crystal	space group	case	method	remark	result
α-cristobalite SiO2(101) slab with single (Q3) silanols at a coverage of 4.9 nm⁻²	-	C atom (in C2H7HfO2S; bonded to 3 H and O; one of 2 alike) of the adsorbed product of the step O-Hf(OMe)3* + H2S → O-Hf(OMe)2(SH)* + MeOH (earlier: Hf(OMe)4 monomer binds at O-H and loses OMe as MeOH), coverage 0.61 per nm²	r2SCAN ΔSCF on r2SCAN+rVV10 geometries	not checked against measurements; the product may have lower forms	C 1s binding energy shift relative to C bonded to 3 H and O in gas-phase Hf(OMe)4 -0.13 eV; initial-state part of the C 1s shift (relative to C bonded to 3 H and O in gaseous Hf(OMe)4) 0.65 eV; final-state (screening) part of the C 1s shift (relative to C bonded to 3 H and O in gaseous Hf(OMe)4) -0.78 eV
PtSi	Pnma	free-standing 1.12 nm thick (100) film, 16 atomic layers, both faces Si-terminated and cut 0.96 Å above the next Pt layer, 300 K, current along [001]	PBEsol + non-self-consistent spin-orbit coupling on rescaled r2SCAN geometries	not checked against measurements	ballistic-limit G/W 3.21 G₀/nm; area-normalized ballistic conductance 0.222 ×10¹⁵ S/m²; specific ballistic conductance (G/A) divided by its bulk value 0.571; (σ/τ)/(σ/τ)_bulk at equal constant τ 0.336
gas-phase dissociative ionization e⁻ + TeMe(vinyl) → Te(vinyl)⁺ + CH3 + 2 e⁻	-	-	CCSD(T)//ωB97X-D3(BJ)	not checked against measurements	thermochemical reaction threshold ΔE(0 K) 10.48 eV
N on O's site in amorphous Ga-Zn oxide (Ga:Zn = 1:5)	-	at an O site originally bonded to Ga at 1.80 Å, Zn at 1.89 Å, Zn at 1.98 Å	HSE06 (relaxed in HSE06)	a learned potential made the glass; not checked against measurements, and a related check on crystals missed; one site in one model	donor ionization energy (+1/0) 1.47 eV; transition level ε(0/-1) measured down from the CBM 0.25 eV; transition level ε(+1/-1) measured from the VBM 1.67 eV; transition level ε(+1/0) measured from the VBM 1.06 eV; acceptor ionization energy (0/-1) 2.28 eV
electron-induced heterolytic cleavage NbF2Cl2 → NbF2Cl⁺ + Cl⁻ in the gas phase	-	-	B2GP-PLYP-D3(BJ)//ωB97X-D3(BJ)	not checked against measurements	thermochemical reaction threshold ΔE(0 K) 8.89 eV
bare TiN(100)	-	MoO2Cl2 adsorbed on a full inhibitor layer of butanal (bound by butanal → C4H7O* + ½ H2; 5.6 per nm²), 1.78 nm² cell	rev-vdW-DF2//r2SCAN+rVV10	not checked against measurements; it binds more strongly between the inhibitors; its electronic state is in doubt	energy change on adsorption of the intact molecule (negative if bound) -0.52 eV
conversion of CH3C(O)OOH and Si(OH)(SiH3)2(SnH3) to CH3COOH and Si(OH)(SiH3)(SnH3)(OSiH3) in an aqueous medium	-	undissociated molecules at 1 mol/L in pure water, no explicit solvent	r2SCAN-D4/SMD//B3LYP-D4	checked against only a few measurements	Gibbs free energy of reaction at 25 °C -494.9 kJ mol⁻¹
Si(110) at 1 ML H coverage (one H on every top-layer Si)	-	reaction Si-H* + SiH3Me → Si-SiH2Me* + H2 (SiH3Me = methylsilane), 1.25 nm² cell	ωB97M-V//r2SCAN+rVV10	r2SCAN+rVV10 missed its lab check on barriers; a lower path may exist	activation energy from the adsorbed state 2.83 eV; transition-state level, with the zero of energy at the separated reactants 2.58 eV
Zn atom dissolved interstitially in amorphous LaAlO3	-	charge 0, mean over cells' lowest sites	r2SCAN+rVV10 on r2SCAN geometries	not checked against measurements; a learned potential made the glass	solution energy with bulk zinc as the reference state 1.42 eV; dissolution energy with respect to a free Zn atom -0.26 eV
individual Sr atom on a substrate-free, vacancy-free h-BN single layer	-	-	rev-vdW-DF2 on r2SCAN+rVV10 geometries	not checked against measurements	out-of-plane migration barrier through the layer from the landing site 9.15 eV
a-In–Ga–Zn–O with cation ratio In:Ga:Zn = 4:2:3	-	O atom (bonded to 1 In, 1 Ga and 1 Zn; 3.17 Å from the defect) at an O vacancy holding two H (charge +2; as one H on metal and a hydroxyl; the missing O was bonded to 3 In and 1 Zn; nearest metals In at 2.0 Å, Zn at 2.1 Å, In at 2.3 Å, In at 2.7 Å and Ga at 3.1 Å)	r²SCAN	such values missed their lab check; a learned potential made the glass	C_Q(¹⁷O) 5.00 MHz; EFG asymmetry parameter η 0.40
Mn impurity at the coincidence interface of (111)-oriented Cu and (110)-oriented W	-	substituting on the most open Cu site, one solute atom per 1.11 nm², matched at 10:8 surface cells, rotated by 5.3°, W strained by -0.3% and -2.3%	r²SCAN	not checked against measurements; an idealized interface, with no sites tried inside the W	energy change on moving the solute from a substitutional site in bulk Cu to the segregation site -0.14 eV
hydrogen outdiffusion at silicon-terminated tetragonal WSi2(112)	-	1.2 H atoms/nm², from its most stable site 2.15 to 4.3 Å deep to that up to 2.15 Å deep, no tunneling	rev-vdW-DF2 + harmonic transition-state theory	not checked against measurements	log₁₀(k/s⁻¹) at 200 °C 12.7; log₁₀(k/s⁻¹) at 300 °C 12.8; log₁₀(k/s⁻¹) at 400 °C 12.9
the gas-phase reaction BiCl2(NH2) → BiCl2 + NH2	-	-	PBE0-D3(BJ)	-	d(Bi-N) to the leaving ligand in the reactant 2.105 angstrom; Σ(Wiberg-Mayer bond orders) to the leaving ligand 0.93; inverse compliance constant of the breaking bond 236 N/m; atoms-in-molecules (AIM) charge on the leaving ligand in the reactant -0.43 e; electronic dissociation energy to unrelaxed fragments 264 kJ mol⁻¹
hydroxylated α-Al2O3(0001), with 15.3 bridging OH per nm²	-	Cl atom (no bond to the surface; accepting 3 H bonds from O) of reacted HCl (split into Cl (with no bond to the surface) and H (on O)), coverage 0.73 per nm²	HSE06 ΔSCF on r2SCAN+rVV10 geometries	not checked against measurements; other products may be lower	Cl 2p3/2 core-level shift with respect to H-bound Cl in gaseous HCl -5.62 eV
Lu2Pt	Pnma	r2SCAN structure, axes b < a < c	PBEsol + Boltzmann transport with a constant relaxation time	the same calculation in r2SCAN missed its lab check on Hall coefficients for a constant mean free path; a component's sign depends on the scattering that is assumed; so anisotropic that a polycrystal's value can lie far from the mean	ordinary Hall coefficient R_0 at 295 K in a weak field parallel to a (negative for electron-like carriers) -1.22 ×10⁻¹⁰ m³/C; ordinary R_H at 295 K (H ∥ b, low-field limit, negative if electron-like) 1.91 ×10⁻¹⁰ m³/C; 295 K low-field ordinary Hall coefficient (B along c, electrons negative, holes positive) -1.11 ×10⁻¹⁰ m³/C; orientationally averaged weak-field ordinary Hall coefficient at 295 K -0.143 ×10⁻¹⁰ m³/C
NiSi(010) slab with one Al atom substituted at the Ni site 5.0 Å below its Ni/Si-terminated surface	-	axes b < a < c	RPBE on rescaled rev-vdW-DF2 geometries	the same calculation in rev-vdW-DF2 missed its lab check on pure metals	incorporation energy of Al in place of Ni with respect to crystalline Al and ferromagnetic crystalline Ni 1.89 eV
hydroxylated monoclinic HfO2(-111), with 2.3 terminal OH and 2.3 bridging OH per nm²	-	N atom (in C2H6HfN; bonded to 2 C and Hf) of the adsorbed product of the step O-H* + (O)2Hf(NMe2)2* → (O)3Hf(NMe2)* + HNMe2 (earlier: Hf(NMe2)4 binds at O-H and loses NMe2 as HNMe2, then the grafted group loses NMe2 as HNMe2 to another O-H), coverage 0.76 per nm²	r2SCAN ΔSCF on r2SCAN+rVV10 geometries	its lab check passed, but had no case like this; the product may have lower forms	N 1s BE (vs. E_vac of the adsorbate-free surface, one-point calibration to experiment) 402.47 eV
gas-phase reaction SiCl3N(C(CH3)(NCH3))(CH3) → SiCl3NC(CH3)(NCH3) + CH3	-	-	RPBE//PBE0-D3(BJ)	not checked against measurements	ΔH_rxn at 298 K 293.1 kJ mol⁻¹
Br transfer to the surface (MoBr2* → MoBr* + Br*) on the Si-terminated (112) slab of tetragonal MoSi2 with a preadsorbed O layer of 12.1 atoms nm⁻²	-	1.24 nm² cell	r2SCAN+rVV10//rev-vdW-DF2	the same calculation in rev-vdW-DF2 missed its lab check on clean surfaces' barriers; the surface itself rearranges; a bond is so stretched that an adsorbate may be little more than its pieces; the layer has a lower arrangement that the search missed; the saddle has no imaginary mode on a rigid slab; may include a further rebuilding of the surface	reaction barrier measured from the adsorbed reactant 0.83 eV
aqueous Si(OH)F2-OSiH3 + F⁻ reaction (Si–O cleavage, SiO2 cluster model)	-	6 further explicit waters, etchant at 1 mol/L, associative path	LC-ωPBE-D3(BJ)/SMD//B3LYP-D4	this method missed its lab check	ΔG‡ at 25 °C (maximum rise in G from the reactants or any prior minimum) 45.5 kJ mol⁻¹; log10 of the reaction rate per bond in 1/s from the Eyring equation at 25 °C with 1 M etchant 4.8
C dangling bond (backed by three Si, a C adatom over a second-layer C) near the interface of nitrided SiO2 on the polar faces of 4H-SiC	-	0.4 Å into the amorphous SiO2 from interface 1, the Si face, (0001), of 4H-SiC against nitrided SiO2	HSE06	one site in one model; this method missed its lab check	isotropic C-13 hyperfine coupling of the atom with the most spin at charge state 0 211.3 MHz
SiI3N(CH3)2(ads) → N(CH3)2(ads) + SiI3(ads) on TiSi(210) (Si termination, cell axes b < c < a)	-	-	RPBE//rev-vdW-DF2	not checked against measurements; an adsorbate has partly split	ΔE of reaction with adsorbates at infinite separation -0.68 eV
In2O3 (Ia-3) with Sb on 3.12% of the In sites (9.5×10²⁰ cm⁻³)	-	periodic array of neutral dopants, site beside 6 O, at the undoped r2SCAN lattice, site symmetry -3, no spin-orbit coupling	HSE06 on r2SCAN geometries	not checked against measurements	computed forbidden energy gap of the dopant-free host 2.587 eV